Computed values

Within PBE, ZnIn2Se4 (zinc indium selenide) in Fd-3m, cubic (remark: doubtful: it includes the strain energy of another functional's geometry) is found to have a formation energy of -0.5 eV/atom.